Simulation summary

crystal	system	theory	remark	top optical phonon [cm⁻¹]
hexagonal mercury(II) oxide	ε_[0001] = +1.6%, uniaxial	HSE06+D3	without LO-TO splitting	634